{"formula": "CuGe2O5", "sg": "Pnma", "xc": "HSE06 hybrid DFT", "net spin moment [μB/atom]": 0.00}
{"formula": "TaIr intermetallic", "sg": "Pmma", "xc": "r2SCAN meta-GGA", "ΔEf [eV per atom]": -0.64}
{"formula": "Sc18C2O6N9H", "sg": "Pmmm", "xc": "r²SCAN, from the optical spectrum", "Drude plasma energy ħω_p [eV]": 3.13}
{"formula": "WP (tungsten phosphide)", "sg": "P4_2mc", "xc": "Ziman's formula (on r²SCAN's electron-phonon coupling, with PBEsol's spin-orbit correction)", "temperature coefficient of the phonon-limited resistivity at 300 K (r2SCAN, with any spin-orbit correction) [% per K]": 0.394}
{"formula": "RbKZn3Te4 (rubidium potassium zinc telluride)", "sg": "Ima2", "case": "(010) slab", "xc": "r²SCAN+rVV10", "γ_surf [J/m^2]": 0.35}
{"formula": "AlCaLiMgS4", "sg": "Pc", "case": "(010) slab", "xc": "r2SCAN meta-GGA", "ionization potential [eV]": 6.12}
{"formula": "LiYSnBi", "sg": "P4/nmm", "xc": "r2SCAN meta-GGA", "calculated bandgap [eV]": 0.00}
{"formula": "BiNiO21Pb6Si6Tl", "sg": "P-1", "xc": "r2SCAN meta-GGA", "remark": "the magnetic order is undecided", "largest site-resolved magnetic moment [Bohr magnetons]": 1.69, "magnetization [T]": 0.00, "energy gain of the FM state over the most stable alternative spin configuration [meV per magnetic atom]": 0.0}
{"formula": "Cs5GeSbAs2", "sg": "Pnma", "xc": "HSE06 hybrid DFT", "ΔEf [eV per atom]": -0.45}
{"formula": "ZnGa3HfN5", "sg": "R3m", "xc": "r²SCAN+rVV10", "compression modulus [GPa]": 201}
{"formula": "As2Ga2SeSi2Te", "sg": "P3m1", "case": "carriers: holes", "xc": "PBEsol, with HSE06's band energies", "μp along the axis of maximum hole mobility, from full matrix elements [cm²/Vs]": 260, "in-plane hole mobility (basal plane) [cm²/Vs]": 260, "c-axis hole mobility (tetragonal, trigonal or hexagonal crystal) [cm²/Vs]": 2, "hole weighted mobility μw (mobility × DOS mass^(3/2)) [cm²/Vs]": 92, "hole transport relaxation time τh [fs]": 31, "magnitude of the Seebeck coefficient at a hole concentration of 10¹⁸ cm⁻³ in that model [uV/K]": 370}
{"formula": "YWB4 (yttrium tungsten boride)", "sg": "Pbam", "xc": "HSE06 hybrid DFT", "calculated Eg (direct) [eV]": 0.55}